Simulation summary

At the DFT (LDA) level, a two-dimensional (2D) nanosheet of Sn2SiGeSe2S6 (remark: doubtful: it includes the strain energy of another functional's geometry) shows a mixing energy relative to isostructural Sn2SiGeSe8 and Sn2SiGeS8 sheets of 0.390 meV per atom.